Simulation summary

CuBe<sub>2</sub>GaTe<sub>4</sub> (I-42m)
functional: r2SCAN
slope of E<sub>g</sub>(T) at T = 300 K: -0.22 meV/K
band gap ZPR: -39 meV
total bandgap shift (zero-point + thermal) at 300 K: -85 meV
change in band gap from 0 to 300 K: -46 meV
average electronic contribution to the dielectric constant: 8.70

LiSmP4O12 (C2/c), at 600 K
functional: r2SCAN
frequency below which phonons contribute 50% of κ<sub>L</sub>: 54 cm^-1
frequency below which phonons contribute 90% of κ<sub>L</sub>: 480 cm^-1

Nb2Se9 (P-1), at 300 K
functional: r2SCAN+rVV10
lattice thermal conductivity κ<sub>L</sub> in the a direction: 1.3 W/m·K
κ<sub>lat</sub> (b axis): 1.1 W/m·K
κ<sub>L</sub> along c: 1.1 W/m·K

corundum-type In2O3 (R-3c), holes
functional: r2SCAN with spin–orbit coupling
thermoelectric power at 600 K and a carrier density of 1e+18 cm⁻³: 886 μV/K
thermoelectric power at 600 K and a carrier density of 1e+19 cm⁻³: 688 μV/K
thermoelectric power at 600 K and a carrier density of 1e+20 cm⁻³: 490 μV/K
thermoelectric power at 600 K and a carrier density of 1e+21 cm⁻³: 294 μV/K